Computed values

formula & space group & case & functional & fraction of the mode's kinetic energy on one N atom 1.45 Å from the defect B atom \\
\hline
wurtzite GaN & P63mc & B on Ga's site next to interstitial N, charge +3, Cs symmetry, local vibrational mode: the 11th highest of 13, in a phonon gap & DFT-r2SCAN & 0.03 \\